DFT results

With DFT (PBEsol), we obtain for SrCaF2Br2 (P-1) a lowest optical phonon at the zone centre (negative if imaginary) of 58.93 cm⁻¹, a mean electronic relative permittivity of 2.793 and a long-wavelength refractive index (mean over directions) of 1.671.
Calculations on CsLiPdF6 (#149) with SevenNet-0 (machine-learned potential) yield a lowest optical phonon at the zone centre (negative if imaginary) of 49.84 cm⁻¹.
With DFT (r2SCAN), we obtain for scheelite LuVO4 a lowest optical phonon at the zone centre (negative if imaginary) of 113.8 cm⁻¹, a mean lattice thermal conductivity at 300 K of 6.285 W/(m K), a lattice thermal conductivity across the c axis at 300 K of 6.695 W/(m K), a lattice thermal conductivity along the c axis at 300 K of 5.465 W/(m K) and a mean lattice thermal conductivity at 300 K with a single isotope of each element of 6.288 W/(m K). In the lab, LuVO4 (I41/amd) shows a thermal conductivity of 7.5 W/(m K) (single crystal, along a, undoped, approximate literature average) and a thermal conductivity of 8 W/(m K) (single crystal, along c, undoped, approximate literature average).
Calculations on CsK2InCl6 (#146) (under biaxial strain of +2% in the (0001) plane, other dimensions fixed) with DFT (PBEsol) yield a lowest optical phonon at the zone centre (negative if imaginary) of 39.31 cm⁻¹, a mean electronic relative permittivity of 2.510, a long-wavelength refractive index (mean over directions) of 1.584 and a birefringence (extraordinary less ordinary index) of -0.008.
Calculations on D022 VNi3 with DFT (r2SCAN) yield a lowest optical phonon at the zone centre (negative if imaginary) of 213.9 cm⁻¹.
With DFT-LDA, we obtain for NbIrPb (#216) a lowest optical phonon at the zone centre (negative if imaginary) of 161.7 cm⁻¹.
With r2SCAN+rVV10, we obtain for Tl2Pb2S3 (#12) (-1% (001) biaxial strain) a lowest optical phonon at the zone centre (negative if imaginary) of 38.45 cm⁻¹.
With rVV10, we obtain for Zr3Se4Te2 (#164) (constrained to the Sn3Se4Te2 lattice) a lowest optical phonon at the zone centre (negative if imaginary) of 21.91 cm⁻¹.
With DFT (r2SCAN), we obtain for CdGa4Bi4Te (R3m) (+3% biaxial strain in the (11-20) plane, other dimensions held) a lowest optical phonon at the zone centre (negative if imaginary) of 23.10 cm⁻¹.
With rev-vdW-DF2, we obtain for Hf3Se2 (#139) a lowest optical phonon at the zone centre (negative if imaginary) of 73.61 cm⁻¹.
Calculations on CoMo3 (#71) with SevenNet-l3i5 (machine-learned potential) yield a lowest optical phonon at the zone centre (negative if imaginary) of 70.35 cm⁻¹.
With SevenNet-l3i5 (machine-learned potential), we obtain for Cd5OS4 (I-4m2) a lowest optical phonon at the zone centre (negative if imaginary) of 36.36 cm⁻¹.